According to r2SCAN meta-GGA, cubic In2O3 (biaxial ε∥ = +3%, (111) plane) has a strain-induced change in total energy of 17.74 meV per atom and a mean in-plane stress σ∥ (positive = tensile) of 6.982 GPa.
According to BEEF-vdW, SnGeSeTe (space group R3m) (-1.5% biaxial strain in the (0001) plane) has a strain-induced change in total energy of 2.711 meV per atom and a mean in-plane stress σ∥ (positive = tensile) of -0.944 GPa.